Calculated properties

We ran DFT-r2SCAN on a Cd dopant on an Ag site (13-fold site) in Ag₂NiSn (P4/nmm, #129) (25% Cd doping) and found that its lattice parameter a is 4.322 angstrom, its cell parameter along the c axis is 7.309 angstrom, its doped-site bond distance d_avg, averaged over the 13 nearest neighbours is 2.941 angstrom and its relative change in mean atomic volume is 2.740 %. When Br substituting for Te in Zn4TeS3 (P-43m) (1 in 4) is calculated with DFT-PBE, the lattice parameter a is 5.634 angstrom, the doped-site bond distance d_avg, averaged over the 4 nearest neighbours is 2.709 angstrom and the relative change in mean atomic volume is 0.196 %. When Ge3Si7 (Imm2) is calculated with DFT-PBEsol, the lattice parameter a is 3.901 angstrom, the lattice constant b is 19.47 angstrom and the cell parameter along the c axis is 5.502 angstrom. When K6Cl5Br (C2/m) is calculated with DFT-PBEsol, the lattice parameter a is 23.14 angstrom, the lattice constant b is 4.453 angstrom, the cell parameter along the c axis is 7.718 angstrom and the angle between the a and c axes of the conventional cell is 109.5 deg. We ran DFT-r2SCAN on F substituting for O (next to 1 W) in WMoO6 (P4cc) (1 in 24) and found that its lattice parameter a is 5.242 angstrom, its cell parameter along the c axis is 7.926 angstrom, its ⟨dNN⟩ at the dopant site is 1.973 angstrom and its relative change in mean atomic volume is 0.451 %. When 2H-germanium carbide is calculated with DFT-PBE, the lattice parameter a is 3.248 angstrom and the cell parameter along the c axis is 5.344 angstrom. When GeSi₂N₄ (P2₁/m, #11) is calculated with DFT-PBE, the lattice parameter a is 7.788 angstrom, the lattice constant b is 2.983 angstrom and the cell parameter along the c axis is 7.819 angstrom. We ran DFT-PBEsol on Heusler MnCo₂Si and found that its lattice parameter a is 5.559 angstrom. In experiments on MnCo2Si (Fm-3m), a = 5.645 Å (Heusler). When ScCu₂N₂I (P6̄m2, #187) is calculated with DFT-r2SCAN, the lattice parameter a is 3.267 angstrom and the cell parameter along the c axis is 9.427 angstrom. When NiAuSn₈ (C222, #21) is calculated with DFT (LDA), the lattice parameter a is 6.336 angstrom, the lattice constant b is 11.34 angstrom, the cell parameter along the c axis is 6.366 angstrom, the volumetric mass density is 8.754 g/cc, the average nearest-neighbor distance ⟨dNN⟩ is 2.687 angstrom and the smallest interatomic separation is 2.668 angstrom. We ran PBE+D3(BJ) on a Pb dopant on an In site in ordered In₀.₅Ga₀.₅Se (P6̄m2, #187) (substituted fraction x = 1/8) and found that its lattice parameter a is 3.912 angstrom, its cell parameter along the c axis is 16.49 angstrom, its doped-site bond distance d_avg, averaged over the 4 nearest neighbours is 2.831 angstrom and its relative change in mean atomic volume is 1.090 %. When ZrTiSi4 (Amm2) is calculated with DFT-PBEsol, the lattice parameter a is 3.610 angstrom, the lattice constant b is 3.597 angstrom, the cell parameter along the c axis is 14.01 angstrom, the volumetric mass density is 4.591 g/cc, the average nearest-neighbor distance ⟨dNN⟩ is 2.529 angstrom and the smallest interatomic separation is 2.405 angstrom.